Simulation summary

BaPbGa2O5 in Imma, no spin
functional: r2SCAN+U
formation energy: -2.21 eV per atom

α-molybdenum monoboride(114) surface
functional: r2SCAN
work function: 4.47 eV

Ba2 O6 Sr1 W1 in Fm-3m, No. 225
functional: r2SCAN
net magnetic moment: 0.00 μB per atom

Ag5 Au3 Si2 in P4/mmm, No. 123
functional: r2SCAN
volume: 17.4 Å³ per atom

Ag2TiO3 in Cmc21, (100) surface
functional: r2SCAN
surface energy: 0.27 J/m²

As4 Mn3 in C2/m, No. 12
functional: r2SCAN
formation energy: -0.32 eV per atom

Ag4 S3 Zn1 in P21, No. 4
functional: PET-MAD, harmonic, on a structure that the potential relaxed and DFT didn't
lowest optical phonon at Γ (negative if imaginary) by a learned potential: 5 cm⁻¹
highest phonon at Γ without the LO shift by a learned potential: 318 cm⁻¹
lowest phonon among the waves that double the cell (negative if imaginary) by a learned potential: 5 cm⁻¹
most imaginary phonon (negative, or 0 if there is none) by a learned potential: 0 cm⁻¹
top of the phonon spectrum by a learned potential: 323 cm⁻¹
mean phonon frequency by a learned potential: 138 cm⁻¹

Be1 Mn1 S2 in R3m, No. 160
functional: HSE06
calculated least direct gap: 3.03 eV

Fe1 O6 Sc2 Y1 in Pnma, No. 62
functional: r2SCAN+U
remark: the magnetic order is undecided
net magnetic moment: 0.00 μB per atom

La1 O6 Sc3 in Pc, No. 7
functional: r2SCAN
volume: 12.3 Å³ per atom

C1 N1 Re1 W1 in P63/mmc, No. 194
functional: r2SCAN
volume: 10.5 Å³ per atom

Hg1 Rb2 Sn1(100) surface in Cmcm, No. 63
functional: r2SCAN
surface energy: 0.20 J/m²

C7 Re10 W2(10-11) surface in R-3m, No. 166
functional: r2SCAN
work function: 4.97 eV

tellurium trioxide (TeO3) in Fddd, No. 70
functional: DD-r2SCANH with spin-orbit coupling
excess of the least direct gap over the band gap by DD-r2SCANH: 0.03 eV

Ga1 O4 Sc2 in C2/m, No. 12
functional: r2SCAN
net magnetic moment: 0.00 μB per atom

HfFe2Pt5 in I4/mmm
functional: r2SCAN
density: 17.45 g/cm³
energy above competing phases: 46 meV/atom
cohesive energy: 6.21 eV/atom
states at Fermi level: 0.53 per eV per atom

Pt3 W1 in Pm-3m, No. 221
functional: r2SCAN
largest atomic moment: 1.24 μB
magnetisation: 0.36 T
size of the spin polarisation at Fermi level: 65 %
lead of parallel spins over the best other order: 71 meV per magnetic atom

As1 Be2 N3 in Cmc21, No. 36
functional: r2SCAN+rVV10
shear modulus: 166 GPa
Young's modulus: 393 GPa

Li2CoO2 in Ibca
functional: r2SCAN+U
largest atomic moment: 2.40 μB
magnetisation: 0.00 T
lead of parallel spins over the best other order: -71 meV per magnetic atom

Mn2 Ta1 Ti1 in Fm-3m, No. 225
functional: r2SCAN
largest atomic moment: 0.72 μB
magnetisation: 0.13 T
size of the spin polarisation at Fermi level: 53 %

ThMn2Al3 in P6/mmm
functional: r2SCAN
density: 6.44 g/cm³
energy above competing phases: -35 meV/atom
cohesive energy: 4.27 eV/atom
states at Fermi level: 0.50 per eV per atom

Au1 Ba1 Te3 Y1 in Cmcm, No. 63
functional: r2SCAN+rVV10
density: 7.06 g/cm³
energy above competing phases: -10 meV/atom
cohesive energy: 4.44 eV/atom

Si1 Sn2 Te6 in Cm, No. 8
functional: r2SCAN+rVV10
density: 5.50 g/cm³
energy above competing phases: 131 meV/atom
cohesive energy: 3.02 eV/atom
states at Fermi level: 0.09 per eV per atom

Fe7 O12 Ru1 in R3, No. 146
functional: r2SCAN+U
density: 5.56 g/cm³
energy above competing phases: 40 meV/atom
states at Fermi level: 0.21 per eV per atom